compound & symmetry & theory & calculated energy gap [eV] \\
\hline
MgCa$_3$S$_2$O$_2$ & Cmmm & mTASK & 4.08 \\